| compound | space group | system | functional | remark | result |
|---|---|---|---|---|---|
| orthorhombic ordered GaAs₀.₅Sb₀.₅ | Pmn2₁ | - | GGA-PBEsol | - | cell length a 4.167 Å; unit-cell edge length b 8.356 Å; unit cell dimension c 5.866 Å; D_calc 5.465 g/cc; mean nearest-neighbour (NN) spacing 2.496 Å |
| monoclinic BiYLi₂S₄ | C2/m | - | SevenNet-l3i5+D3(BJ) (machine-learned potential) | - | lowest zone-center optical phonon frequency (negative if imaginary) 65.53 1/cm |
| Zr6CAs5 | C2/m | - | GGA-PBEsol | - | volume 18.7 Å³/atom |
| rhombohedral PdCoPt₂Si₈ | R-3m | - | GGA-PBE | - | D_calc 7.016 g/cc; mean nearest-neighbour (NN) spacing 2.412 Å; cell length a 4.002 Å; unit cell dimension c 39.94 Å; average Pt-site bond length (8 nearest neighbors) 2.503 Å |
| tetragonal Pd₃YGe | P4mm | biaxially strained by +1% in the (001) plane | PET-MAD-S 1.6 (machine-learned potential) | - | volume 18.6 Å³/atom |
| tetragonal Zn₂SnMgO₄ | P-42m | 8 GPa | GGA-PBE | - | cell length a 4.767 Å; unit cell dimension c 4.620 Å; D_calc 5.341 g/cc; mean nearest-neighbour (NN) spacing 2.011 Å; shortest O nearest-neighbour distance 1.973 Å; largest O–ligand distance in the first coordination shell 2.215 Å |
| WTe₂ | - | ultrathin sheet, biaxially strained in plane by -1.6% | SevenNet-0 (machine-learned potential) | - | strain energy per atom 4.187 meV/atom; average in-plane stress (tensile positive) -1.183 N/m |
| hexagonal AlLiC | P6₃/mmc | - | GGA-PBE | - | enthalpy of formation 0.02 eV per atom |
| rhombohedral ordered Sn₀.₂₅Ge₀.₇₅ | R3m | biaxially strained by +1% in the (0001) plane | GGA-PBEsol | - | cell length a 4.212 Å; unit cell dimension c 20.39 Å; D_calc 5.352 g/cc; mean nearest-neighbour (NN) spacing 2.517 Å; shortest Ge nearest-neighbour distance 2.457 Å; largest Ge–ligand distance in the first coordination shell 2.650 Å |
| rhombohedral GaAl₃In₄O₁₂ | R3 | - | r²SCAN+D3(BJ) | - | enthalpy of formation -2.41 eV per atom |
| monoclinic W₃Ge₂Si₄ | Cm | biaxially strained by +2.25% in the (100) plane | r²SCAN | doubtful | N(E) within ~0.2 eV of E_F 0.108 states/eV per atom |
| rhombohedral Nb₂LiNaO₆ | R3 | uniaxial strain ∥ [0001]: -2.4%, transverse dimensions constant | GLLB-SC | - | calculated minimum direct energy gap 5.748 eV |